Computed values

When LiAsF6 (lithium hexafluoroarsenate) (space group R-3, no. 148) (+3% biaxial strain in the (10-10) plane) is calculated with PBE, the E(ε) − E(0) is 1.657 meV/atom and the half-trace of the in-plane stress tensor (compression negative) is 1.303 GPa.
We ran PW91 on Na4SrCS (space group P-6m2, no. 187) (remark: doubtful) and found that its density of electronic states g(E) within roughly 0.2 eV on either side of the Fermi level is 0.177 states/eV per atom.
When Zr3GeO8 (space group Amm2, no. 38) is calculated with HSE06@PBE, the calculated energy band gap is 4.25 eV.
We ran PET-OMat-S (machine-learned potential) on Sr2TiCrO6 (space group P4/mmm, no. 123) (-0.75% biaxial strain in the (001) plane) and found that its volume is 11.9 Å3/atom.